DFT results

| Compound | Space group | Method | Calculated absorption onset energy minus bandgap [eV] | Lowest photon energy with direct absorption coefficient α_dir ≥ 10 μm⁻¹ [eV] | Optical absorption coefficient for vertical transitions at a wavelength of 589 nm [per μm] | Photovoltaic efficiency limit of a 0.5 μm film from direct optical transitions [%] |
|---|---|---|---|---|---|---|
| Ba2MgBi2 | Cmc21 | r2SCAN shifted to the HSE06 gap + SOC | 0.18 | 1.57 | 31 | 14.5 |